Simulation summary

Ra₂ScGaO₅ [P6̄m2] by NEVPT2 => energy of Cr³⁺'s ⁴T2 band 2.11 eV, energy of Cr³⁺'s ⁴T1(F) band 3.12 eV
ScAlTeO₆ [P312], ion: Cr3+, site: Sc by NEVPT2 => energy of Cr³⁺'s ⁴T2 band 1.64 eV, energy of Cr³⁺'s ⁴T1(F) band 2.57 eV
NaInGe₂O₆ [C2/c] by NEVPT2 => energy of Cr³⁺'s ⁴T2 band 1.87 eV, energy of Cr³⁺'s ⁴T1(F) band 2.85 eV
ScGeSbO6 [P312], ion: Cr3+, site: Ge by NEVPT2 => energy of Cr³⁺'s ⁴T2 band 2.34 eV, energy of Cr³⁺'s ⁴T1(F) band 3.39 eV
Ba2ScO2(BO3) [Pnma] by NEVPT2 => energy of Cr³⁺'s ⁴T2 band 1.85 eV, energy of Cr³⁺'s ⁴T1(F) band 2.85 eV
CsGaF₄ [Pmmn] by NEVPT2 => energy of Cr³⁺'s ⁴T2 band 1.75 eV, energy of Cr³⁺'s ⁴T1(F) band 2.91 eV
Sr₃Sc₂Ge₃O₁₂ garnet by NEVPT2 => energy of Cr³⁺'s ⁴T2 band 1.84 eV, energy of Cr³⁺'s ⁴T1(F) band 2.81 eV
calcite-type AlBO3 [R-3c] by NEVPT2 => energy of Cr³⁺'s ⁴T2 band 2.23 eV, energy of Cr³⁺'s ⁴T1(F) band 3.28 eV
InSiAsO6 [P312] by NEVPT2 => energy of Cr³⁺'s ⁴T2 band 1.49 eV, energy of Cr³⁺'s ⁴T1(F) band 2.38 eV
InTiO₂(AsO₄) [P1̄] by NEVPT2 => energy of Cr³⁺'s ⁴T2 band 1.84 eV, energy of Cr³⁺'s ⁴T1(F) band 2.91 eV
aluminum antimonate (AlSbO₄) [I4₁md] by NEVPT2 => energy of Cr³⁺'s ⁴T2 band 2.18 eV, energy of Cr³⁺'s ⁴T1(F) band 3.21 eV
Sr₂Al₂O₅ [Ima2] by NEVPT2 => energy of Cr³⁺'s ⁴T2 band 1.90 eV, energy of Cr³⁺'s ⁴T1(F) band 2.96 eV
Cs₆LaSc(AsO₄)₄ [Pm] by NEVPT2 => energy of Cr³⁺'s ⁴T2 band 1.43 eV, energy of Cr³⁺'s ⁴T1(F) band 2.30 eV